First-principles data

monoclinic Lu₂WO₆ (space group P2/c) was studied in MPB, on r2SCAN with the gap of HSE06, where its minimum waveguide pitch (two guides, λ = 633 nm) equals 918 nm. Within MPB, on r2SCAN+rVV10 with the gap of HSE06, rock-salt calcium sulfide is found to have a minimum waveguide pitch (two guides, λ = 633 nm) of 940 nm. Sr2InTaO6 (space group P21/c) was studied in MPB, on r2SCAN with the gap of HSE06, where its minimum waveguide pitch (two guides, λ = 633 nm) equals 1152 nm. Within MPB, on r2SCAN, Ti3Sn7O20 (space group Cmmm) (gap: own, wavelength: 633, height: 127) is found to have a minimum waveguide pitch (two guides, λ = 633 nm) of 815 nm. rock-salt magnesium sulfide (gap: own, wavelength: 633, height: 127) was studied in MPB, on r2SCAN+rVV10, where its minimum waveguide pitch (two guides, λ = 633 nm) equals 825 nm. wolframite indium tantalate (space group P2/c) was studied in MPB, on r2SCAN with the gap of HSE06, where its minimum waveguide pitch (two guides, λ = 633 nm) equals 1011 nm. Within MPB, on r2SCAN with the gap of HSE06, tetragonal La₃Si₆N₁₁ (space group P4bm) is found to have a minimum waveguide pitch (two guides, λ = 633 nm) of 890 nm. Ba3Sn2O7 (space group I4/mmm) was studied in MPB, on r2SCAN with the gap of HSE06, where its minimum waveguide pitch (two guides, λ = 633 nm) equals 1137 nm.